Calculated properties

## Heusler MnRh2Sn in Fm-3m, No. 225, (110)-oriented surface, 4.4-Å-thick slab
PBEsol results
nearest-neighbor distance averaged over all atoms: 2.596 Å
distance between the top and bottom atomic planes of the slab: 2.589 Å
smallest interatomic separation: 2.557 Å